Simulation summary

| crystal | space group | system | method | remark | formation energy [eV] |
|---|---|---|---|---|---|
| ordered Ga0.4Al0.6As0.6Sb0.4 | Cm | point defect Vac_Sb[0] (next to 4 Al), supercell size: 30 atoms, reference: pure elements | PBE+D3(BJ) | doubtful: it includes the strain energy of another functional's geometry | 2.76 |
| Al2Ga2Sr | Imm2 | point defect Vac_Ga[0] (5-fold site), supercell size: 25 atoms, reference: pure elements | PET-OMAD-S (machine-learned potential) | - | 1.13 |
| ordered RuGa0.5Al0.5 | P4/mmm | point defect Ru_Al[0], supercell size: 32 atoms, reference: pure elements | GGA-PBEsol | - | 2.35 |
| MgGeN2 (magnesium germanium nitride) | R-3m | point defect Vac_N[0], supercell size: 28 atoms, reference: pure elements | revPBE | doubtful: it includes the strain energy of another functional's geometry | 2.98 |